Calculated properties

Within PBEsol ΔSCF on r2SCAN geometries, the (Sn_In–V_In) defect complex in CuAu-type InGaAs₂ (In and Ga in alternate (001) planes (the real alloy is mostly random), charge -2, atom: As with 2 Ga at 2.45 Å and 1 In at 2.61 Å, 2.2 Å from the defect) (remark: such values missed their lab check; one k-point can split like atoms by about 0.3 eV) is found to have a core-level As 3d binding-energy shift (relative to the perfect crystal) of -0.85 eV.